1. γ-Ni, no spin: r2SCAN meta-GGA ΔE$_f$ 0.1 eV/atom